crystal & symmetry & system & theory & remark & result \\
\hline
cubic Ta$_6$GaSb & #200 & tantalum-site niobium, 1-in-24 replacement & HSE06 hybrid DFT & - & electronic DOS in a window of about ±0.4 eV centered on the Fermi energy 0.794 states/eV per atom \\
monoclinic Fe$_5$Sn (1 1 0) surface & #12 & d$_{slab}$ = 14.2 Å & r2SCAN meta-GGA & - & nearest-neighbor distance averaged over all atoms 2.470 angstrom; film thickness measured between the outermost atomic centers 13.02 angstrom; minimum interatomic distance 2.361 angstrom \\
pyrite-type GeN$_2$ (1 1 0) surface & - & d$_{slab}$ = 8.3 Å & TPSS & doubtful: it includes the strain energy of another functional's geometry & surface energy γ 2.35 J m-2 \\
monoclinic ScPdAu$_4$ (0 1 0) surface & #12 & d$_{slab}$ = 17.3 Å & r2SCAN+D3(BJ)-ATM & - & work function 4.80 eV \\